rVV10 run on ZrSn2S4Se2 (P3m1), at 4 GPa finished: average volume per atom = 22.4 Å3/atom
DFT (LDA) run on BiGaOSc2 (P4/mmm) finished: average volume per atom = 18.5 Å3/atom